We ran HSE06 hybrid DFT on Si on the O site (Si(O)) in HfO2 in Pca2_1 (Wyckoff 4a site with 3 Hf + 1 O neighbours, mean distance 2.21 Å, chemical potentials set to the elemental phases) (remark: not checked against measurements) and found that its E_form at the VBM (q = +2) is 2.65 eV, its E_form at the VBM (q = 0) is 10.69 eV and its E_form at the VBM (q = -2) is 20.07 eV.